Calculations on the band of the antisymmetric C-H stretch of CH2 bonded to two C (2 modes per cell) at the reacting site after the step O-H* + Ir(MeCp)(chd) → O-Ir(chd)* + MeCpH (chd = 1,3-cyclohexadiene) on α-cristobalite SiO₂(101) surface with 4.9 single silanol groups per nm² (cell covering 1.6 square nanometres) with GGA-PBEsol (remark: such values missed their lab check in r2SCAN+rVV10; the product may have lower forms) yield an intensity-weighted centroid of the harmonic frequencies of 2993 cm⁻¹.